Formula	Space group	Case	Theory	Remark	Result	experiment
GeSe	R$\bar{3}$m	-	G0W0 from HSE06 with spin-orbit coupling	-	E$_{inv}$ (G0W0, negative for inverted bands) 0.53 eV; class margin from G₀W₀ quasiparticle energies 0.53 eV; persistent inversion energy in the single-shot GW approximation 0.53 eV	-
Bi$_2$FePdO$_6$	Pc	-	r2SCAN+U+rVV10	-	formation energy per atom -1.2 eV per atom	-
AgGaNb$_2$S$_5$	P3m1	-	r2SCAN+rVV10	-	mass density 5.04 g/cc; E$_{hull}$ (compound itself excluded from the hull) 47 meV/atom; crystal binding energy relative to isolated atoms 4.89 eV per atom; electronic DOS g(E$_F$) 0.29 per eV per atom	-
Ba$_2$MoO$_4$	I4/mmm	bands: r2scan, kelvin: 600	r2SCAN+DMFT on the frontier bands at 600 K, paramagnetic	-	PM-phase bandgap E$_g$ with the frontier bands treated in DMFT 0.0 eV; long-lived local moment along one axis from paramagnetic DMFT on the frontier bands 1.2 μB	-
MgAl$_2$TiO$_6$	R$\bar{3}$	-	r2SCAN+rVV10	-	mass density 3.97 g/cc; E$_{hull}$ (compound itself excluded from the hull) 35 meV/atom; crystal binding energy relative to isolated atoms 6.43 eV per atom	-
LiBa$_4$YIr$_2$O$_{12}$	R$\bar{3}$m	-	r2SCAN meta-GGA	-	reaction energy for O$_2$ evolution 3.75 eV per molecule; mass loss as O$_2$ in the first decomposition step 2.4 %	-
HfVZn$_2$	P3m1	-	r2SCAN meta-GGA	-	largest atom-resolved magnetic moment 2.55 μB; μ$_{0M}$ 0.00 T; magnitude of the spin polarisation of the Fermi-level density of states 0.00 %	-
TiRu$_2$O$_7$	P4$_2$/mnm	-	r2SCAN+rVV10	-	formation energy per atom -1.7 eV per atom	-
LaF	P4/nmm	-	r2SCAN meta-GGA	-	largest atom-resolved magnetic moment 0.05 μB; μ$_{0M}$ 0.00 T; magnitude of the spin polarisation of the Fermi-level density of states 0.00 %; magnetic energy difference ΔE = E$_{other}$ − E$_{FM}$ (lowest-energy other order) -81 meV per magnetic atom	-
KF	Fm$\bar{3}$m	-	r2SCAN0	-	formation energy per atom -3.0 eV per atom	formation enthalpy -134.46 kcal/mol (rock-salt)
BaMn3RuF11	P63	-	r2SCAN meta-GGA	the magnetic order is undecided	largest atom-resolved magnetic moment 4.23 μB; μ$_{0M}$ 0.21 T; magnetic energy difference ΔE = E$_{other}$ − E$_{FM}$ (lowest-energy other order) -15 meV per magnetic atom	-
LaCuSb$_2$O$_5$	P2$_1$	non-spin-polarized	r2SCAN+rVV10	-	formation energy per atom -2.0 eV per atom	-
Co$_3$Ni	I4/mmm	-	r2SCAN meta-GGA	-	magnetic moment per atom 1.6 μB/atom	-
InGa2AlO6	P-1	-	r2SCAN meta-GGA	-	cell volume per atom 11 A^3/atom	-
ZrReB3	Cmcm	-	r2SCAN meta-GGA	-	cell volume per atom 10 A^3/atom	-
Ca$_2$BeO$_3$	Cmcm	-	r2SCAN meta-GGA	-	calculated E$_{gap}$ 4.2 eV	-
CrPt3Si2	P-62m	-	r2SCAN meta-GGA	-	magnetic moment per atom 0.0 μB/atom	-
IrV$_2$O$_7$	P$\bar{1}$	-	r2SCAN+rVV10	-	magnetic moment per atom 0.1 μB/atom	-
CuMoO3	P21/m	-	r2SCAN meta-GGA	-	mass density 5.33 g/cc; E$_{hull}$ (compound itself excluded from the hull) 58 meV/atom; crystal binding energy relative to isolated atoms 5.22 eV per atom; electronic DOS g(E$_F$) 0.08 per eV per atom	-
CsFe$_{12}$Si$_{16}$O$_{48}$	C2	-	r2SCAN+U+rVV10	-	modulus of elasticity in shear 31 GPa; Young's modulus (Y) 78 GPa	-
CdZn$_2$TeSe$_2$	Cc	-	r2SCAN+rVV10	-	mass density 5.62 g/cc; crystal binding energy relative to isolated atoms 2.78 eV per atom	-
AgGe4As3	P-43m	(110) surface	r2SCAN meta-GGA	-	work function φ 4.6 eV	-
CuMgO2	P4/mmm, tetragonal	-	r2SCAN+U	-	formation energy per atom -1.6 eV per atom	-
L21 ScCo$_2$Si(210) slab	-	-	r2SCAN meta-GGA	-	surface formation energy 2.2 J m⁻²	-